Simulation summary

BEEF-vdW gives Cu7 Fe1 (I4/mmm) (remark: doubtful: it includes the strain energy of another functional's geometry) a ΔE$_f$ of 0.1 eV/atom.
SevenNet-l3i5 (machine-learned potential) predicts that Al2 O6 Sr1 Ti1 (R32) has a ΔE$_f$ of -2.8 eV/atom.
PBEsol predicts that C2 Mo1 Nb1 (P$\bar{6}$m2) has a ΔE$_f$ of -0.2 eV/atom.
PBEsol predicts that O7 Pb1 Si2 Zr1 (C2) has a ΔE$_f$ of -2.7 eV/atom.
r²SCAN gives Al1 As2 Ga2 P1 (Imm2) a ΔE$_f$ of -0.5 eV/atom.
HSE06 predicts that Fe2 Mg1 Nb1 (Fm$\bar{3}$m) has a ΔE$_f$ of 0.2 eV/atom.
r²SCAN-L predicts that Cu4 Zn1 Zr1 (F$\bar{4}$3m) has a ΔE$_f$ of -0.2 eV/atom.
HSE06+D3(BJ) predicts that niobium disulfide (Pa$\bar{3}$) has a ΔE$_f$ of -0.8 eV/atom. In experiments on NbS2 (phase not stated), the formation enthalpy is -356 kJ/mol (298.15 K).
MACE-MPA-0 (machine-learned potential) predicts that As2 Ba2 Ca2 O1 (I4/mmm) has a ΔE$_f$ of -1.8 eV/atom.
MACE-MPA-0 (machine-learned potential) gives Mn2CoPt2Ni (P4mm) (remark: not the ground state) a ΔE$_f$ of -0.2 eV/atom.
PET-OMat-S (machine-learned potential) predicts that In2Al3N4Sb (Imm2) has a ΔE$_f$ of -0.4 eV/atom.
r²SCAN gives Li1 O6 Rh1 Si2 (R3) a ΔE$_f$ of -2.2 eV/atom.